First-principles data

At the DFT (r2SCAN) level, NiMn3 (P6_3/mmc, #194) shows a magnetisation of 0.80 T and a spin polarisation at Fermi level of -39 %.
According to r2SCAN+rVV10, UCe3Tl3S8 (R-3m, #166) has a magnetisation of 0.13 T.